Computed values

Within ωB97M-V//r²SCAN+rVV10, adsorbed PH3 on α-quartz SiO2(0001) carrying 9.7 F per square nanometre (0.70 intact molecules per nm²) (remark: not checked against measurements) is found to have an adsorption energy (negative if bound) of -0.21 eV. Li on Ga's site next to interstitial F in wurtzite GaN (P63mc) (net spin 0 μB at charge +1 and 1 μB at charge 0) was studied in HISS (remark: the same atoms are lower as another defect; the spin is unsure; may be a broken-symmetry spin state; this method missed its lab check), where its transition level ε(+/0) measured from the VBM equals 0.80 eV and its transition level ε(+/0) measured down from the CBM equals 3.26 eV. Within r²SCAN+rVV10, the reaction TiCl4 → TiCl3* + Cl* (dissociative adsorption) on bare Re(0001) (1.05 nm² cell) (remark: other bonds change too) is found to have a zero-point energy correction to the reaction energy from the separated reactants to the product of 0.01 eV. NH2NH adsorbed on Ru(10-15) precovered with 1.2 chd per nm² (1.69 nm² cell, chd: 1,3-cyclohexadiene) was studied in rev-vdW-DF2 (remark: this method missed its lab check on clean surfaces), where its ΔEf [NH3(g)/H2(g) reference] equals 0.11 eV. Within HSE06 on r²SCAN+rVV10 geometries, tetragonal (P42/nmc) Hf0.5Zr0.5O2 co-doped with 3.12 at.% Ge and 3.12 at.% Ce (cation basis) (σ = 0, single SQS configuration, Hf15Zr15GeCeO64) (remark: the same calculation in r2SCAN+rVV10 missed its lab check) is found to have an energy difference from the polar Pca2_1 phase, E − E(Pca2_1) of 14.7 meV per formula unit. Within PBE0-D3(BJ) on r²SCAN+rVV10 geometries, the reaction Si-O + NH3 → Si-NH2 + H-O of one molecule with one Si-O bond in glassy TiSi2O6 (scission of one typical 1.6 Å bond, first shell of attacked Si: 4 O, of departing O: 1 Si + 2 Ti, O-centered angles involving this bond 100° and 151°) (remark: barely checked against measurements; a learned potential made the glass; other bonds change too; probably about 0.2 eV too low, to judge by coupled cluster on molecules; the search is unsure in glasses with a metal; includes the molecule's move from another atom, where it may react more easily; the attacked bond doesn't fully break) is found to have an activation energy relative to the molecule's lowest-energy state next to the bond of 2.25 eV. Within HSE, an adsorbed W atom on free-standing monolayer 2H-WSe2 under 2% biaxial compressive strain (remark: the same atoms are lower as another defect; such sites, shapes and spins missed their lab check) is found to have a net spin magnetic moment (q = +1) of 5 μ_B, a net spin magnetic moment (q = 0) of 6 μ_B and a net spin magnetic moment (q = -1) of 5 μ_B. N-site O paired with N-site S in BN (F-43m, #216) (charge +1, spin 1/2, about Cs symmetry, nucleus: O with 3 B at 1.54 to 1.55 Å, part of the defect, 2.11 Å from the atom with the most spin) was studied in HSE (remark: this charge is never the stable one), where its ¹⁷O Fermi contact term equals -204 MHz, its anisotropic ¹⁷O hyperfine coupling constant b (A∥ = a + 2b) equals -9.67 MHz, its CQ(¹⁷O) equals 7.15 MHz, its asymmetry parameter η equals 0.01, its spin density integrated over the atom's Voronoi cell equals 0.079 electrons and its local s-channel spin population (PAW-sphere projection) equals 0.020 electrons. Within HSE, O-site F paired with Hf-site Zr in o-HfO2 (Pca2_1, #29) (charge 0, spin 1/2, on the O site with 3 Hf at a mean 2.10 Å, about C1 symmetry, nucleus: O with 2 Hf at 2.01 to 2.09 Å and 1 Zr at 2.20 Å, 2.2 Å from the atom with the most spin) (remark: the electron may be partly the host's own) is found to have a ¹⁷O Fermi contact term of -3.98 MHz, an anisotropic ¹⁷O hyperfine coupling constant b (A∥ = a + 2b) of -4.52 MHz, a CQ(¹⁷O) of 1.89 MHz, an asymmetry parameter η of 0.55, a spin density integrated over the atom's Voronoi cell of 0.058 electrons and an atomic p spin population ρp (PAW sphere) of 0.015 electrons. the elementary step CH2C(O)CHC(CH)O* + O* → CHC(O)CHC(CH)O* + OH* on Ir(100) was studied in r²SCAN+rVV10//rev-vdW-DF2 (remark: the same calculation in rev-vdW-DF2 missed its lab check), where its activation energy relative to the separately adsorbed reactants equals 1.25 eV. Within RPBE, magnesium substituted for ruthenium at the coincidence interface of RuAl(110) and oxygen-terminated alpha-quartz SiO2(0001) (solute coverage 1 atom per 1.26 nm², 10:6 coincidence cell, 0° rotation, SiO2 strained 1.1% and -1%) (remark: not checked against measurements; an idealized interface, with no sites tried inside the SiO2; the partner has distorted; the host has moments that may be an artifact; the interface was relaxed in a higher electronic state) is found to have an E_seg at the most stable segregation site, relative to a substitutional site in bulk RuAl (negative if bound) of -3.03 eV. Within HSE, vanadium (V, which isn't a vacancy) on Si's site next to interstitial F in 4H-SiC (P63mc) (4H polytype, charge -2, spin 1, on the hexagonal site of Si, about Cs symmetry, nucleus: Si with 4 C at 1.82 to 1.90 Å, 3.11 Å from the atom with the most spin, mean of 2 alike) (remark: the isotropic part lacks core polarization) is found to have an A_iso(²⁹Si) of -11.7 MHz and a ²⁹Si anisotropic hyperfine parameter b (with A∥ = a + 2b) of -0.70 MHz. Within HSE06 ΔSCF on r²SCAN+rVV10 geometries, a surface Ti atom (bonded to 5 O, and to O of the adsorbate; 0.8 Å below the adsorbate-free surface's top heavy atom) beside intact adsorbed O3 on bare anatase TiO2(101) (coverage 0.86 per nm²) (remark: less sure for a transition metal in a compound) is found to have a ΔEB(Ti 2p3/2) relative to the substrate line of -0.06 eV. the aqueous cleavage of the Si-Sb bond of Si(OH)3-SbH2 (a cluster model of antimony-doped silicon) by HF (associative pathway, 3 additional explicit waters, etchant concentration 1 mol/L) was studied in PBE0-D3(BJ)/SMD//B3LYP-D4 (remark: this method missed its lab check), where its Gibbs free energy barrier at 25 °C (largest rise from the reactants or any preceding minimum) equals 54.1 kJ mol⁻¹ and its log10 k (Eyring, per bond, k in s⁻¹, 25 °C, 1 M etchant) equals 3.3. the reaction AlCl3* + CuI* → AlCl3I* + Cu* on Al/Cu-terminated η2-CuAl(001) (axes b < c < a) was studied in harmonic transition-state theory on optB88-vdW//rev-vdW-DF2 (remark: the same calculation in rev-vdW-DF2 missed its lab check on barriers; the barrier may be too low, as DFT didn't follow the whole path), where its log10 of the forward reaction rate per site in s⁻¹ at unit coverages and 200 °C equals -3.6, its log10 of the forward reaction rate per site in s⁻¹ at unit coverages and 300 °C equals -0.8, its log10 of the forward reaction rate per site in s⁻¹ at unit coverages and 400 °C equals 1.2 and its log10(k_rev/s⁻¹) at 300 °C, per site at unit coverages equals 4.7. Within HSE, Sc on Y's site in cubic Y2O3 (Ia-3) (on the Y site with 6 O neighbours at a mean 2.28 Å, net spin 1 μB at charge +1 and 0 μB at charge 0) (remark: such energies were too low in their lab check) is found to have a vertical photoluminescence energy for electron capture at charge +1 of 4.08 eV. Within HSE06-D3(BJ)//r²SCAN+rVV10, the reaction H* + H* → H2(g) (recombinative desorption) at the two atoms of the upper terrace's last dimer (Si-H and Ge-H) on H-terminated Si(001)-(2×1) with rebonded SB steps (4.73 nm² slab cell) (remark: not checked against measurements) is found to have a ΔE_rxn (separated products) of 1.80 eV, a reaction energy ΔE before by-product desorption, products adsorbed of 1.72 eV and an E_des of the gaseous product of 0.07 eV. Within r²SCAN with a full core hole, an O atom (neighbours Ga at 1.82 Å (which has 4 O), Ga at 1.90 Å (4 O), In at 2.14 Å (5 O)) in amorphous InGaO_x (In/Ga = 1/5) (pristine, quenched model 8, 1 eV broadening, energies calibrated against the measured ZnO peak) (remark: such values missed their lab check; a learned potential made the glass) is found to have an O K-edge absorption onset at a cross section of 0.25 Mb of 532.37 eV, a spectral centroid Ec of the oxygen K-edge absorption in the range 528 to 548 eV of 538.79 eV, an O K-edge NEXAFS peak position (1st of 4) of 534.4 eV, an O K-edge XAS peak position (peak 2 of 4) of 538.0 eV, a hν at O K-edge XAS peak 3 of 4 of 541.3 eV and an oxygen K-edge absorption peak energy (4th of 4 peaks) of 547.2 eV. The band of the O-H stretch of OH bonded to two Al (one mode per cell) at the reacting site after the step O-SiMe3* + AlMe3 → O-AlMe2* + SiMe4 (earlier: SiMe3(NMe2) binds at O-H and loses NMe2 as HNMe2) on hydroxylated (0001) surface of α-Al2O3 at a bridging OH coverage of 15.3 nm⁻² (lateral cell size 1.4 nm²) was studied in r²SCAN+rVV10 (remark: such values missed their lab check in r2SCAN+rVV10; the product may have lower forms), where its vibrational frequency in the harmonic approximation equals 3858 cm⁻¹, its anharmonic frequency (Morse estimate) equals 3671 cm⁻¹ and its harmonic frequency ω of the deuterated analog (D for H) equals 2809 cm⁻¹. An As interstitial defect in c-BP (q = +1, without phonon-carrier scattering) was studied in HSE06 (partly with r²SCAN force constants) + T-matrix and Boltzmann transport (remark: the same calculation in r2SCAN missed its lab check on dopants that give free carriers; rough, as it's largely extrapolated to long waves; from a small supercell, whose images affect the defect strongly), where its lattice thermal conductivity at 300 K for a defect concentration of 1 × 10²¹ cm⁻³ equals 39.2 W m⁻¹ K⁻¹. The recoil ejection of CuCl from the surface of initially bare Cu(111), then modified (added Cl: 9.1 per nm²) (kick along the outward normal to the group CuCl as a whole with ligands that it shared with its neighbours, which has 9 Cu-Cu, 2 Cu-Cl and 2 Cl-Cu bonds to the surface and whose Cu lies 1.60 Å below the highest atom, 0.66 nm² cell at 0 K, one trajectory after a recoil of 5.297 eV) was studied in r²SCAN molecular dynamics, where its sphere-integrated magnetic moment on the CuCl fragment after 16.43 fs equals 0.00 μ_B, its sphere-integrated magnetic moment on the CuCl fragment after 33.85 fs equals 0.00 μ_B, its sphere-integrated magnetic moment on the CuCl fragment after 54.49 fs equals 0.00 μ_B, its sphere-integrated magnetic moment on the CuCl fragment after 76.49 fs equals 0.00 μ_B, its sphere-integrated magnetic moment on the CuCl fragment after 97.16 fs equals 0.00 μ_B and its sphere-integrated magnetic moment on the CuCl fragment after 120.81 fs equals 0.00 μ_B. The band of the wag of NH2 bonded to Si (mixed with the bend of SiH bonded to three Si; the higher in wavenumber of 2 such; one mode per cell) at the reacting site after the step N-H* + SiMe3(NMe2) → N-SiMe3* + HNMe2 on Si(100)-(2×1) with 0.5 ML NH2 and 0.5 ML H (one of each on every dimer, NH2 all on one side of the row) (lateral cell size 1.2 nm²) was studied in r²SCAN+rVV10 (remark: the product may have lower forms), where its vibrational frequency in the harmonic approximation equals 599 cm⁻¹. Al(N(CH3)2)2Cl* → Al(N(CH3)2)2* + Cl* on the Al-terminated D0₂₃ ZrAl3(110) surface was studied in harmonic transition-state theory on rev-vdW-DF2 (remark: this method missed its lab check on barriers), where its log10 k_fwd (s⁻¹) at 200 °C equals 10.0, its log10 k_fwd (s⁻¹) at 300 °C equals 10.5, its log10 k_fwd (s⁻¹) at 400 °C equals 10.9, its log10(k_rev/s⁻¹) at 300 °C, per site at unit coverages equals 10.3 and its log10 of the reaction probability per incident gas molecule at 300 °C equals 0.0. the reaction HCHO* → CH2* + O* on Mo(110) precovered with 6.2 Br per nm² (1.12 nm² cell) was studied in r²SCAN+rVV10//rev-vdW-DF2 (remark: the same calculation in rev-vdW-DF2 missed its lab check on clean surfaces' barriers; any barrier to entering the layer is left out), where its apparent activation energy relative to the gas-phase reactant equals -1.65 eV. Within HSE06 on r²SCAN+rVV10 geometries, 2H-MoS2 (P63/mmc) with Zr on 4.17% of the Mo sites (7.7×10²⁰ cm⁻³) (bulk layered crystal, periodic array of neutral dopants, at the undoped r2SCAN+rVV10 lattice, no spin-orbit coupling) (remark: not checked against measurements; the valence band edge is ill-defined) is found to have a calculated center of gravity of the in-gap impurity band relative to the valence-band maximum of 0.06 eV, a calculated low-energy edge of the impurity band in the forbidden gap, measured from the VB top of -0.02 eV, a calculated in-gap impurity band maximum above the valence band edge of 0.26 eV, an occupied fraction of the impurity-derived gap states of 0.0 %, a fraction of the in-gap impurity band localized on Zr of 10 % and a contribution of the atoms neighboring Zr to the in-gap impurity band of 13 %. a vacant Si site near the boundary between Si3N4 and a Si(001) substrate (at a depth of 3.8 Å in the Si from interface 1) was studied in TASK (remark: one site in one model; the defect moves or rebonds away from this site; includes a wider rearrangement of the stack; its rebonding leaves an atom further out short of a bond; the same calculation in HSE06 missed its lab check), where its thermodynamic transition level ε(-1/-2) relative to the Si valence band maximum equals 0.70 eV. Within PBEsol on r²SCAN geometries, Nb on Al's site in PtAl2 (Fm-3m) (rich limits set by the pure elements or spontaneous vacancies, ignoring other compounds) (remark: not checked against measurements) is found to have a Nb impurity formation energy in the Pt-rich limit, referenced to bulk Nb of 0.21 eV and a Nb impurity formation energy in the Al-rich limit, referenced to bulk Nb of 1.51 eV. extra H atom at an interstitial site near the amorphous La2O3/amorphous SiO2 interface (site in a-SiO2 at 3.5 Å from interface no. 2, bound to 1 O in the +1 state and to 1 Si in the -1 state) was studied in HISS (remark: one site in one model; not converged with the cell's size; its depth differs with its charge; the same calculation in HSE06 missed its lab check), where its disproportionation energy U_eff for 2 D^q → D^(q+1) + D^(q−1), q = 0 equals -4.20 eV. An O atom (bonded to 1 Si at 1.69 Å and 3 Hf at 2.28 to 2.50 Å; bonded to the added Si; 4.2 Å into the monoclinic HfO2(010) from the electrode's outer plane) at Si on Hf's site (3.6 Å into the monoclinic HfO2(010) from the electrode's outer plane) in a stack of stack of HfO2 (monoclinic, (010) orientation) between TiN(001) electrodes with its oxygen content raised by 3.7 atoms/nm² was studied in PBEsol ΔSCF on r²SCAN geometries (remark: atoms' shifts narrowly missed their lab check; one small model of the interface; includes a wider rearrangement of the stack; the oxide's binding energies are probably too high), where its O 1s CEBE (zero at EF, scale calibrated to one measured line) equals 531.75 eV. Within r²SCAN with a full core hole, an O atom (neighbours Ga at 1.83 Å (which has 4 O), Ga at 1.93 Å (4 O), Ga at 2.13 Å (5 O), Zn at 2.24 Å (4 O)) in amorphous GaZnO_x (Ga/Zn = 5/1) (pristine, quenched model 1, 1 eV broadening, energies calibrated against the measured ZnO peak) (remark: not checked against measurements; a learned potential made the glass) is found to have a cross section at the 1st of 3 maxima in the O K-edge NEXAFS spectrum of 1.51 Mb, an O K-edge XANES peak height (absolute cross section, 2nd of 3 peaks) of 0.65 Mb and an O K-edge NEXAFS cross section at the 3rd of 3 maxima of 0.49 Mb. the reaction SiH2I2* → SiH2I* + I* on Si-terminated MnP-type RhSi(011) (axes b < a < c) precovered with 8.2 I per nm² (simulation cell of 1.58 nm² in the surface plane) was studied in RPBE//rev-vdW-DF2 (remark: not checked against measurements; the layer rearranges into a higher form than its reference, and a lower one may exist; an adsorbed state may be short-lived), where its energy of reaction with all species adsorbed separately equals 2.95 eV. gaseous GaHF2 (name: difluorohydridogallium) was studied in binary-encounter-Bethe (BEB) theory on G0W0 levels//ωB97X-D3(BJ) (remark: not checked against measurements), where its electron energy at which the ionization cross section peaks equals 114 eV.